| crystal | system | functional | remark | adsorption energy of the intact molecule, negative when bound [eV] |
|---|---|---|---|---|
| bare Ru(0001) | HfCl4 adsorbed on a full inhibitor layer of (dimethylamino)trimethylsilane (bound by SiMe3(NMe2) → SiC5H14N* + ½ H2; 1.9 per nm²), less one molecule per cell,, 1.57 nm² cell | rev-vdW-DF2//r2SCAN+rVV10 | not checked against measurements | -2.67 |